At the scalar-relativistic LDA level, the isolated neutral Ca–Ag diatomic system (ΔE = E$_{pair}$ − ΣE_atom, lowest electronic state identified) (remark: not checked against measurements) shows an E$_{int}$ at R = 0.6 Å of 948.6 eV, an E$_{int}$ at R = 0.7 Å of 545.1 eV, an E$_{int}$ at R = 0.8 Å of 319.1 eV, an E$_{int}$ at R = 0.9 Å of 194.6 eV, an E$_{int}$ at R = 1 Å of 122.9 eV and an E$_{int}$ at R = 1.1 Å of 79.30 eV.

According to HSE06-D3//r2SCAN+rVV10, neopentane adsorbed on hydroxylated α-Al2O3(0001), with 15.3 bridging OH per nm² (adsorbed without dissociation, 0.73/nm²) (remark: not checked against measurements) has an adsorption energy (negative if bound) of -0.44 eV.

According to HSE06 ΔSCF on r2SCAN+rVV10 geometries, a Cl atom (bonded to Ti, and to Al of the surface; one of 4 alike) of intact adsorbed TiCl4 on clean AlN(10-10) (at a coverage of 1.08/nm²) (remark: its lab check passed, but had no case like this; partly dissociated, with a bond stretched by over 18%) has a Cl 2p3/2 BE (vs. E$_{vac}$ of the adsorbate-free surface, one-point calibration to experiment) of 204.06 eV.

At the rev-vdW-DF2 level, the elementary step CCHCHC(CH)CHC* + * → CCHCHCCHC* + CH* on Ru(0001) shows a C–C separation in the transition state of the bond undergoing scission of 1.93 Å, a ν‡ (magnitude of the imaginary frequency, fixed slab) of 379 cm⁻¹, a net atomic Bader charges summed over the adsorbate in the transition state of -1.43 e and a ZPE correction to the forward barrier of -0.03 eV.

According to r²SCAN, an O atom (bonded to 1 In and 2 Ga; 2.66 Å from the defect) at interstitial H (charge -1; as H on metal; nearest metals In at 1.7 Å, Ga at 2.9 Å, In at 2.9 Å, Ga at 3.4 Å and Ga at 3.5 Å) in low-density a-InGaZnO$_{4}$ (ρ = 5.53 g/cm³) (remark: not checked against measurements; a learned potential made the glass; usually not the lowest form at this charge; includes a lasting rearrangement of the glass; without the cell's charged background, about 0.2 eV higher per unit of positive charge; with the core hole its sign may differ) has a ΔE$_{B}$(O 1s, initial state) with respect to the pristine-film O average of 0.42 eV and an initial-state contribution to the O 1s binding energy shift, referenced to the same atom with no defect present of -0.05 eV.

According to transition-state theory on rev-vdW-DF2//r2SCAN+rVV10, the reaction Mo(C6H6)2 → C12H11Mo* + H* (by C-H scission, on the surface's metal atoms) at a full inhibitor layer of acetylacetone (enol) (bound by Hacac → C5H7O2* + ½ H2; 3.4 per nm²), less one molecule per cell, on clean TiN(100) (1.78 nm² slab cell, gas phase at 10 Pa) (remark: not checked against measurements; from a constrained structure, not a true saddle; its electronic state is in doubt; with estimated vibrations) has a log10 of the surface reaction rate constant relative to the adsorbed state, k in s⁻¹, T = 250 °C of -17.1.

According to r²SCAN, Hf at the Al position (HfAl) in Al$_{7}$GaN$_{8}$ [Cm, no. 8] (atomically ordered alloy, substitution at the 4b Wyckoff site, 4 neighbouring N atoms, average site–N distance 1.89 Å) has a Bader charge on Hf for defect charge state q = +1 of 2.35 e.

At the transition-state theory on rev-vdW-DF2//r2SCAN+rVV10 (no better than guessing on published processes) level, the initial uptake of bis(ethylbenzene)molybdenum after the inhibitor (dimethylamino)trimethylsilane (100 Pa; a full layer wherever it stays) on bare Mo(110) versus amorphous SiO2 with 4.1 OH per nm² (precursor at 10 Pa) (remark: this method missed its lab check on sticking probabilities; first steps on ideal surfaces, not a film's selectivity; one patch of a glass that a learned potential made; the limits are for a further step that takes 1 s or no time; the slab has a lower form; this approach missed its lab check on selectivity; uptake on Mo(110) is rough; uptake on SiO2 is rough) shows a lower bound on the base-10 logarithm of the uptake rate on Mo(110) relative to SiO$_{2}$ at 150 °C of 31.5, a lower bound on the base-10 logarithm of the uptake rate on Mo(110) relative to SiO$_{2}$ at 250 °C of 25.4, an upper bound for the uptake rate on Mo(110) relative to that on SiO$_{2}$, as log10, at 150 °C of 41.5 and an upper bound for the uptake rate on Mo(110) relative to that on SiO$_{2}$, as log10, at 250 °C of 36.1.

At the r2SCAN on r2SCAN+rVV10 geometries level, a Hf atom (in C3H9HfO3; bonded to 3 O, and to 3 O of the surface) of reacted Hf(OMe)4 (split into C3H9HfO3 (on O and Si) and CH3O (on Si)) on dried a-SiO$_{2}$ with strained, exposed Si atoms and 1.4 free OH groups per nm² (at a coverage of 0.69/nm²) (remark: one small patch, and a learned potential made the glass; the surface is metastable, as it has a lower form; other products may be lower) shows an initial-state Bader charge of Hf (no core hole) of 2.62 e, a q$_{Bader}$(Hf) with the core hole (hole charge included) of 2.78 e and an adsorbate Bader electron gain in the core-hole state (overstates charge transfer) of 0.37.

At the PBE0-D3(BJ)/SMD//B3LYP-D4 level, the aqueous cleavage of the In-O bond of In(OH)2(H2O)-OSn(OH)3 (a cluster model of an oxide of In, Ga, Zn or Sn, such as IGZO or ITO) by HCl (3 additional explicit water molecules, 1 M preassociated etchant, incoming ligand binds to the metal first) (remark: this method missed its lab check; the change with temperature is unreliable; the metal has fewer neighbors than in many solids, so may react far more easily than its film; the metal may hold too few waters; ωB97M-V's barriers on metals are below measured ones; forms with a further bridge, which can be much lower, were left out) shows a log10(k$_{Eyring}$/s⁻¹) per bond at 80 °C with 1 mol/L pre-associated etchant of 6.7.

At the r2SCAN-D4//ωB97X-D3(BJ) level, the gas-phase ion-pair formation e⁻ + SnH2(OMe)2 → SnH2(OMe)⁻ + OCH3⁺ (rearranged) + e⁻ (remark: not checked against measurements) shows a thermochemical reaction threshold ΔE(0 K) of 8.40 eV.

At the ωB97X-D3(BJ) level, gaseous SnCl4(NCMe) (name: (acetonitrile)tetrachlorotin) shows a maximum Cl–Sn–N valence angle of 180 deg.